First-principles data

tetragonal intermetallic BaSr2Mg [P4mm]
functional: PET-OMAD-S (machine-learned potential)
lowest Γ-point phonon frequency excluding acoustic modes (imaginary reported as negative): 54.19 cm⁻¹

hexagonal tungsten disilicide (WSi2) [P6_422], on the lattice of MnSi2
functional: SevenNet-0 (machine-learned potential)
lowest Γ-point phonon frequency excluding acoustic modes (imaginary reported as negative): 94.50 cm⁻¹

orthorhombic HfTi2SiO8 [Cmm2], at 1.5 GPa
functional: DFT-PBEsol
lowest Γ-point phonon frequency excluding acoustic modes (imaginary reported as negative): -147.6 cm⁻¹

rhombohedral ordered Hg0.2Zn0.8Te [R3m], at 1 GPa
functional: DFT-HSE06
lowest Γ-point phonon frequency excluding acoustic modes (imaginary reported as negative): 22.56 cm⁻¹

trigonal CaLaZn2As2 (calcium lanthanum zinc arsenide) [P-3m1]
functional: DFT-PBEsol
lowest Γ-point phonon frequency excluding acoustic modes (imaginary reported as negative): 90.08 cm⁻¹
phonon-limited basal-plane resistivity at room temperature: 93.69 μΩ-cm
c-axis electron-phonon resistivity at room temperature: 131.6 μΩ-cm
electron-phonon coupling parameter: 0.857
mean free path le of conduction electrons at room temperature: 2.017 nm

InSbGeTe4 [R3m], -2% biaxial strain in the (0001) plane
functional: r2SCAN+rVV10
lowest Γ-point phonon frequency excluding acoustic modes (imaginary reported as negative): 26.71 cm⁻¹

Sc2ZrCu3 [P4/mmm]
functional: MACE-MPA-0 (machine-learned potential)
lowest Γ-point phonon frequency excluding acoustic modes (imaginary reported as negative): 77.96 cm⁻¹

trigonal intermetallic BaLaIr [P3m1]
functional: PET-MAD-S 1.6 (machine-learned potential)
lowest Γ-point phonon frequency excluding acoustic modes (imaginary reported as negative): 68.70 cm⁻¹

monoclinic In2ZnSiN4 [Pm]
functional: MACE-MPA-0 (machine-learned potential)
lowest Γ-point phonon frequency excluding acoustic modes (imaginary reported as negative): 77.55 cm⁻¹

cubic cesium sodium indium chloride (Cs2NaInCl6) [Fm-3m], on the lattice of Cs2AgInCl6
functional: DFT-PBEsol
lowest Γ-point phonon frequency excluding acoustic modes (imaginary reported as negative): 26.77 cm⁻¹

trigonal KLaPbF6 (potassium lanthanum lead fluoride) [P3]
functional: DFT-r2SCAN
lowest Γ-point phonon frequency excluding acoustic modes (imaginary reported as negative): 16.84 cm⁻¹

rhombohedral intermetallic NiPt [R-3m]
functional: DFT-PBEsol
lowest Γ-point phonon frequency excluding acoustic modes (imaginary reported as negative): 56.01 cm⁻¹